Within r²SCAN+rVV10, C₂Hf₄PSb [P-6m2, No. 187] is found to have a computed band gap of 0.00 eV.
Ga5Sc3N8 [P3m1] (on the lattice of Ga5Al3N8) was studied in HSE06, where its computed band gap equals 4.02 eV.
Within HSE06, NaAgF2 [P63/mmc] is found to have a mean electron mass of 0.58 electron masses.
NiPt₃Ta₆ [Amm2, No. 38] was studied in OFR2 (remark: doubtful: it includes the strain energy of another functional's geometry), where its energy of formation equals -0.41 eV per atom.
Ag3CuIn2 [Pm] was studied in vdW-DF3-opt1, where its density of states within about 0.2 eV of the Fermi level equals 0.266 states/eV per atom.
Within HSE06, MgTa₃ [P4/mmm, No. 123] (cell parameters taken from Ta₃In) (remark: without LO-TO splitting) is found to have a top optical phonon of 288 cm⁻¹.
Within r²SCAN, HfSe₄Sn [C2/m, No. 12] is found to have a density of states within about 0.2 eV of the Fermi level of 0.160 states/eV per atom.
S₂Sc₂Te [Immm, No. 71] (ε_biax = +4.5% in the (100) plane, all other strains zero) was studied in HSE06, where its computed smallest direct gap equals 2.194 eV.
Al₅AsBi₂P₂ [C2, No. 5] was studied in r²SCAN, where its mean distance from the Al site to its first shell of neighbours equals 2.522 Å.
Ag2Si [R-3m] (on the lattice of Li2Si) was studied in HISS, where its computed band gap equals 0.00 eV.
Within mBEEF, AlTa [I4₁/amd, No. 141] is found to have a volume of 16.2 Å³ per atom.
AuRhTi₄ [P4/mmm, No. 123] was studied in WC, where its volume equals 15.8 Å³ per atom.